With B3LYP-D4/C-PCM, we obtain for the fourth transition state in the aqueous cleavage of the Si-O bond of Si(OSiH3)F2-OSiH3 (a cluster model of SiO2) by F⁻ with NH4⁺ (3 further explicit waters, etchant at 1 mol/L, its parts already together, associative path; at this point: Si-O breaks) a length of the Si–O bond to the leaving group of 2.487 Å and an imaginary frequency (absolute value) of 68 cm^-1.

Calculations on an In atom (neighbours O at 2.13, 2.14, 2.16, 2.22 and 2.25 Å; H at 1.87 Å; nearest metal Ga at 3.07 Å; 1.87 Å from the defect) at interstitial H (charge -1; as H on metal; nearest metals In at 1.9 Å, In at 2.0 Å, In at 2.8 Å, In at 3.1 Å and In at 3.4 Å) in amorphous In-Ga-Zn oxide (In:Ga:Zn = 2:2:1) with HSE06 ΔSCF on r2SCAN geometries (remark: not checked against measurements; a learned potential made the glass; usually not the lowest form at this charge; without the cell's charged background, about 0.2 eV higher per unit of positive charge) yield an indium 3d core-level binding energy minus its mean value in the film without defects of -0.61 eV.

Calculations on a Zn atom (neighbours O at 1.96, 1.99 and 2.08 Å; H at 1.61 Å; nearest metal Zn at 2.89 Å; 1.61 Å from the defect) at an O vacancy holding one H (charge -1; as H on metal; the missing O was bonded to 1 In and 2 Zn; nearest metals Zn at 1.9 Å, Zn at 2.2 Å, In at 2.4 Å, In at 2.8 Å and Zn at 3.1 Å) in amorphous In-Ga-Zn oxide (In:Ga:Zn = 2:1:3) with HSE06 ΔSCF on r2SCAN geometries (remark: not checked against measurements; a learned potential made the glass; it may ionize in a larger cell; metals trap two of the electrons, and in HSE06 such forms are almost never as stable as charge +1; without the cell's charged background, about 0.2 eV higher per unit of positive charge) yield a zinc 2p core-level binding energy minus its mean value in the film without defects of 0.31 eV.

With rev-vdW-DF2 with HSE06 band edges, we obtain for P incorporated on the As sublattice in monoclinic arsenic triselenide (3-fold Se-coordinated 4e site, d_avg = 2.42 Å, each μ fixed at its elemental-phase value) (remark: not checked against measurements) a formation energy with the Fermi level at midgap of 0.21 eV and a lowest-formation-energy charge state at midgap of 0.00 e.

With r2SCAN-D4//ωB97X-D3(BJ), we obtain for the gas-phase dissociative ionization e⁻ + GaMe2(SiMe3) → GaMe(SiMe3) + CH3⁺ + 2 e⁻ (remark: not checked against measurements) a thermochemical onset at 0 K of 13.02 eV.

Calculations on wurtzite GaN with Gd on 16.7% of the cation sites ((0001) film at +1% biaxial strain, one quasi-random Ga40Gd8N48 cell) with r2SCAN+rVV10 (remark: not checked against measurements) yield a thickness-extensional coupling factor squared, k_t² of 5.9 %.

Calculations on an H atom (neighbours Ga at 1.64 Å (which has 3 O), In at 1.99 Å (3 O); nearest O at 2.66 and 2.72 Å) at an O vacancy holding two H (charge 0; as two H on metals; the missing O was bonded to 2 In, 1 Ga and 1 Zn; nearest metals In at 1.6 Å, Ga at 1.8 Å, Zn at 2.7 Å, In at 3.3 Å and Ga at 3.8 Å) in amorphous In-Ga-Zn oxide (In:Ga:Zn = 1:3:2) with DFT (r2SCAN) (remark: such values missed their lab check, which had only other elements; a learned potential made the glass; the structure isn't a minimum in HSE06; includes a lasting rearrangement of the glass) yield a ²H quadrupole coupling constant C_Q of 0.071 MHz and an electric-field-gradient (EFG) asymmetry η of 0.18.

Calculations on gaseous InMeF(dmp)⁻ (doublet, rearranged, anion of: (3-dimethylaminopropyl)fluoro(methyl)indium) with ωB97X-D3(BJ) (remark: the ion is at best metastable) yield a ZPE of 5.538 eV.

Calculations on the complex formed by Ge incorporated on the Al sublattice and C incorporated on the Al sublattice in sapphire (alumina) (charge +2, C3 symmetry, local vibrational mode: the 2nd highest of 2, mostly of atoms other than the defect's C) with RPBE at r2SCAN's lattice (remark: its lab check passed, but had no case like this) yield a harmonic vibrational frequency of 1024 cm^-1.

With r2SCAN+rVV10, we obtain for an Re atom adsorbed on divacancy-defective free-standing graphene (where the atom settles on the sheet) (remark: this method missed its lab check) an atom-to-midplane distance of the sheet of 0.84 Å.

With HISS, we obtain for interstitial Pt in beta-Si3N4 (space group P63/m) (net spin 1 μB at charge +1 and 0 μB at charge 0) (remark: one vibration describes it poorly; such values missed their lab check) a Huang–Rhys factor S for relaxation in charge state +1 from the geometry of charge state 0 of 89, an effective harmonic phonon energy of the q = +1 potential energy curve in the +1/0 configuration coordinate diagram of 11 meV, a Huang–Rhys factor S for relaxation in charge state 0 from the geometry of charge state +1 of 94, an effective harmonic phonon energy of the q = 0 potential energy curve in the +1/0 configuration coordinate diagram of 13 meV and a luminescence band width at 0 K for capture of an electron by the defect with charge +1 of 0.41 eV.

With r2SCAN-D4//PBE0-D3(BJ), we obtain for the gas-phase reaction InF3(OMe2) → InF3 + Me2O (remark: this method missed its lab check) a BDE at 298 K of 112.2 kJ mol⁻¹.

Calculations on the reaction MoCl5 → MoCl4* + Cl* at a full inhibitor layer of dichlorodimethylsilane (bound by SiMe2Cl2 → SiC2H6* + 2 Cl*; 2.0 per nm²) on bare tungsten(110) (1.48 nm² supercell, gas pressure 10 Pa) with transition-state theory on rev-vdW-DF2//r2SCAN+rVV10 (remark: not checked against measurements; an unconfirmed saddle; the inhibitors move aside, over an unknown barrier; with estimated vibrations) yield a log10(k_rev/s⁻¹) at 400 °C of 7.6 and a log10 of the reactive sticking coefficient at 400 °C of 0.0.

With PBE0-D3(BJ), we obtain for the gas-phase reaction Ge(NEt2)4 → Ge(NHEt)(NEt2)3 + C2H4 (remark: not checked against measurements) a one-step activation enthalpy at 298 K of 263.5 kJ mol⁻¹ and an entropy of activation at 298 K and 1 bar (one step) of -4 J/(mol K).

Calculations on Ge incorporated on the Zr sublattice in ordered Hf0.5Zr0.5O2 (space group Cmmm) with DD-RSH-CAM yield a ZPL energy for electron capture by the +1 charge state of 4.91 eV, a Franck–Condon relaxation energy on electron trapping by the +1 charge state of 1.62 eV, a mean energy of the phonons coupled to electron capture by a center of charge +1 of 50 meV, a lower bound to the Huang-Rhys S factor for electron capture at a centre in charge state +1 of 32.4, a classical NMP barrier (e⁻ capture, initial charge state +1) of 1.67 eV and a PL peak position for radiative electron capture by the +1 charge state of 3.29 eV.

Calculations on N at the Σ7 (321)[-111] symmetric tilt grain boundary in bcc Mo (one solute atom per 0.93 nm²) with RPBE (remark: only its sign in r2SCAN was checked against measurements) yield a Rice-Wang strengthening energy per solute atom (positive = strengthening, negative = embrittling), solute in its most stable site on either fracture surface of -0.73 eV.

With PBEsol (partly with r2SCAN force constants) + T-matrix and Boltzmann transport, we obtain for In on Sn's site in rutile SnO2 (space group P42/mnm) (charge -1, no free-carrier scattering, 1e20 defects/cm³, averaged over directions) (remark: the same calculation in r2SCAN missed its lab check on dopants that give free carriers) a lattice thermal conductivity at room temperature with defect scattering from the mass difference only of 38.3 W m⁻¹ K⁻¹.

With transition-state theory on rev-vdW-DF2//r2SCAN+rVV10, we obtain for the reaction Ru(dmbd)(CO)3 → Ru(CO)3* + dmbd* (Ru(dmbd)(CO)3 = tricarbonyl(2,3-dimethylbutadiene)ruthenium) at a full inhibitor layer of pyridine (bound by pyridine → C5H4N* + ½ H2; 4.5 per nm²) on bare TiN(100) (1.78 nm² cell, gas at 10 Pa) (remark: not checked against measurements; from a constrained structure, not a true saddle; its electronic state is in doubt; with estimated vibrations) a kB T² d ln k/dT for the reaction from the adsorbed state at 250 °C of 6.21 eV and a log10 of the forward rate constant from the adsorbed state (s⁻¹) at 250 °C of -48.7.

Calculations on Cr on Si's site in alpha-quartz SiO2 (space group P3221) with r2SCAN with HSE06 band edges (remark: this method missed its lab check on levels) yield a zero-phonon transition energy for hole capture by the q = -1 defect of 5.09 eV, a lattice relaxation energy for hole capture by the -1 charge state of 1.44 eV, a mean energy of the phonons coupled to hole capture by a centre of charge -1 of 95 meV, a ΔEb (classical, nonradiative hole capture, q = -1) of 2.32 eV and a full width at half maximum of the emission band at room temperature for hole capture at charge -1 of 0.89 eV.

Calculations on the reaction H* + H* → H2(g) (recombinative desorption) at two neighbouring top atoms (Ga-H and Ga-H) on H-covered GaN(0001), with one In atom in the nearest like top site that isn't bonded to the site (H on three top atoms in four, 1.05 nm² cell) with rev-vdW-DF2//r2SCAN+rVV10 (remark: r2SCAN+rVV10 missed its lab check on barriers) yield an activation barrier of 2.40 eV.

With scalar-relativistic CCSD(T), we obtain for an isolated neutral O–Rh atom pair (ΔE = E_pair − ΣE_atom, lowest electronic state identified) (remark: not checked against measurements) an E_int at R = 0.7 Å of 210.7 eV, an E_int at R = 0.8 Å of 116.5 eV, an E_int at R = 0.9 Å of 65.76 eV, an E_int at R = 1 Å of 36.94 eV, an E_int at R = 1.1 Å of 19.72 eV and an E_int at R = 1.2 Å of 9.226 eV.

With hybrid DFT (HSE06), we obtain for interstitial Zr diffusion in zinc-blende Si0.5Ge0.5 (space group F-43m) (an ordered alloy, path: the lowest for long-range travel, charge +1) (remark: a change of spin could lower the barrier; not checked against measurements) a diffusion energy barrier of 2.39 eV, a migration volume (positive if pressure raises the barrier) of 10.6 Å^3, a dE_m/dε for in-plane biaxial strain, (001) plane (ε > 0 in tension, min. over orientations) of -75 meV/%, a highest slope of migration energy vs. tensile biaxial strain in the (001) plane among hop orientations of -68 meV/%, a lower limit over orientations of the slope of hopping barrier versus tensile strain, uniaxial loading along [110] of -88 meV/% and a maximum strain derivative of the migration barrier over orientations, uniaxial stress along [110] (tensile strain positive) of 23 meV/%.

With HSE06//r2SCAN+rVV10, we obtain for the reaction H(g) → H(surface) on H-adsorbed Ge(100) (θ = 12.5 H/nm², clean starting surface: p(2×2), buckled dimers) (lateral cell area of 1.28 nm²) (remark: r2SCAN+rVV10 missed its lab check on metals; a rebuilt layer, which a real surface needn't reach) a cumulative average reaction energy up to this coverage, starting from zero of -2.54 eV.

Calculations on CH3CCH adsorbate on CoSi2(111), Si-terminated with rev-vdW-DF2 yield a d(C_ads–Si_surf), shortest of 1.87 Å, a d(C_ads–Co_surf), shortest of 2.09 Å, a C–H bond distance in the adsorbate of 1.10 Å and a d_max(C-C) within the adsorbate of 1.51 Å.

With ωB97M-V//ωB97X-D3(BJ), we obtain for the gas-phase dissociation 4-CF3C6H4NH2 → C6H6N (SMILES Nc1cc[c]cc1) + CF3 (parent molecule: 4-(trifluoromethyl)aniline) (remark: not checked against measurements) a 0 K bond dissociation energy of 4.95 eV.

With DD-PBE0 on HSE06 geometries, we obtain for Cr incorporated on the Ga sublattice in hexagonal gallium nitride (charge 0, spin 3/2, about C1 symmetry, nucleus: Ga with 4 N at 1.92 to 1.95 Å, 3.23 Å from the atom with the most spin) (remark: the isotropic part lacks core polarization) an A_iso(⁶⁹Ga) of 26.9 MHz and an anisotropic part (A∥ − a_iso)/2 of the ⁶⁹Ga hyperfine interaction of 1.30 MHz.

With scalar-relativistic MP2, we obtain for an isolated neutral Sc–Kr atom pair (ΔE = E_pair − ΣE_atom, lowest electronic state identified) (remark: not checked against measurements) an E_int at R = 0.9 Å of 203.6 eV, an E_int at R = 1 Å of 134.8 eV, an E_int at R = 1.1 Å of 92.16 eV, an E_int at R = 1.2 Å of 64.28 eV, an E_int at R = 1.3 Å of 44.58 eV and an E_int at R = 1.4 Å of 31.21 eV.

With RPBE//rev-vdW-DF2, we obtain for the splitting of surface-bound SiH2Cl2 into surface-bound SiH2Cl and one chlorine adatom on the Si termination of C54-TiSi2(111) precovered with N(CH3)2 at an areal density of 3.7 nm⁻² (simulation cell of 1.36 nm² in the surface plane) (remark: the layer rearranges into a higher form than its reference, and a lower one may exist) a reverse activation energy relative to the separately adsorbed products of 1.33 eV and a transition-state energy referenced to the vapor-phase reactant of 1.98 eV.

With PBE0-D3(BJ)//ωB97X-D3(BJ), we obtain for the gas-phase dissociation ZrEtCl → ZrEt + Cl (remark: not checked against measurements; a ground state's spin is unsure) a 0 K bond dissociation energy of 5.43 eV.

With HSE06 on r2SCAN geometries, we obtain for an In atom (neighbours O at 2.07, 2.13, 2.21, 2.29, 2.39 and 2.51 Å; nearest metal Ga at 3.08 Å; 4.06 Å from the defect) at an O vacancy (charge +1; the missing O was bonded to 2 In and 1 Ga; nearest metals Ga at 1.3 Å, In at 2.3 Å, In at 3.0 Å, Zn at 3.1 Å and Zn at 3.6 Å) in non-crystalline InGaZnO4 formed by cooling at 270 kelvin per picosecond (remark: not checked against measurements; a learned potential made the glass; it may ionize in a larger cell; this method's Ga and In couplings were 30 to 70% too small in two measured radicals; the isotropic part lacks core polarization; this form is never the stable one in HSE06) an isotropic hyperfine interaction with the indium-115 nucleus of 222 MHz, a principal ¹¹⁵In hyperfine coupling constant of least magnitude of 219 MHz, a principal hyperfine parameter Aii of ¹¹⁵In (second largest in magnitude) of 220 MHz and a principal value of A(¹¹⁵In) with the largest magnitude of 227 MHz.

Calculations on gaseous ReS2 (name: rhenium disulfide) with CCSD(T)//ωB97X-D3(BJ) (remark: not checked against measurements; a ground state's spin is unsure) yield an adiabatic ionization energy (AIE) of 8.33 eV.

Calculations on the gas-phase protolysis Rh(acac)(cod) + N2H4 → Rh(NH2NH)(cod) + Hacac (Hacac: acetylacetone (enol), acac: acetylacetonate, cod: 1,5-cyclooctadiene) with ωB97X-D3(BJ) yield an activation entropy at 298 K and 1 bar relative to the separated reactants on the singlet surface of -170.7 J/(mol K) and a ZPE contribution to ΔH‡ relative to the separated reactants on the singlet surface of -6.4 kJ mol⁻¹.